Simulation summary

| Compound | Space group | Case | Functional | Remark | Result |
|---|---|---|---|---|---|
| low quartz (O$_{2}$Si) | - | As atom occupying a Si lattice site adjacent to an As atom occupying a Si lattice site, charge +1, spin 1/2, about C1 symmetry, nucleus: O with 1 Si at 1.64 Å and 1 As at 1.71 Å, 1.71 Å from the atom with the most spin | r2SCAN on HSE06 geometries | this charge is never the stable one | ¹⁷O NQCC -8.04 MHz; ∫(ρ↑ − ρ↓) dV over the atom's Voronoi cell 0.034 electrons |
| monoclinic HfO$_{2}$ | P2$_{1}$/c | O vacancy defect adjacent to a C atom occupying an O lattice site, charge +1, spin 1/2, on the O site with 4 Hf at a mean 2.20 Å and the O site with 3 Hf at a mean 2.08 Å, about C1 symmetry, nucleus: O with 4 Hf at 2.13 to 2.31 Å, 2.65 Å from the atom with the most spin | r2SCAN on HSE06 geometries | this charge is never the stable one; the sign means little, as η is near 1 | ¹⁷O NQCC -0.89 MHz |